RuRh3 [I4/mmm], neutral rhodium on the ruthenium site (Rh_Ru), 32-atom cell, Rh-rich growth conditions
functional: GGA-PBEsol
energy of formation: -0.1 eV

Ba2Au3Sn4As [P-4m2], neutral gold interstitial (Au_i), 30-atom supercell, elemental reference states
functional: PET-OMAD-S (machine-learned potential)
energy of formation: 0.6 eV

FeNi7 [P4/mmm], neutral nickel monovacancy (V_Ni) (site 1 of 3), 32-atom cell, Ni-rich growth conditions
functional: r²SCAN
energy of formation: 1.7 eV

HfNi3Ge2 [P63/mmc], neutral Ge-on-Ni antisite (11-fold site), 36-atom cell, from the pure elements
functional: BEEF-vdW
remark: doubtful: it includes the strain energy of another functional's geometry
energy of formation: 2.0 eV

MoVS2Se2 [Pm], neutral S-on-Mo antisite (next to 4 S and 2 Se), 24-atom cell, from the pure elements
functional: DFT-LDA
remark: doubtful: it includes the strain energy of another functional's geometry
energy of formation: 5.1 eV

In3Ga3SeTe5 [Cm], neutral Ga vacancy (site 3 of 3), 36-atom cell, from the pure elements
functional: PET-MAD-S 1.6+D3(BJ) (machine-learned potential)
energy of formation: 1.8 eV

TaAgS2 [P63/mmc], neutral Ag vacancy, 32-atom cell, from the pure elements
functional: GGA-PBEsol
energy of formation: 0.0 eV

V3Mo5N8 [P-3m1], neutral molybdenum monovacancy (v_Mo) (site 3 of 3), 32-atom supercell, elemental reference states
functional: optB86b-vdW
remark: doubtful: it includes the strain energy of another functional's geometry
energy of formation: 1.6 eV